Compound	Space group	Method	Result
Ag1 Mg1 Na1 Pd1 Sb2	Pmm2	r2SCAN+rVV10	cell volume per atom 22.1 Å³ per atom
BaSn$_{2}$P$_{2}$ (barium tin phosphide)	R$\bar{3}$m	r2SCAN+rVV10	E$_{f}$ -0.61 eV per atom